[r²SCAN] Dy3GaSn4 (P-6), (21-30) facet: specific surface energy = 0.8 J/m2
[r²SCAN] Li8Mg3CdSi4Te16 (P-4), (110) facet: specific surface energy = 0.4 J/m2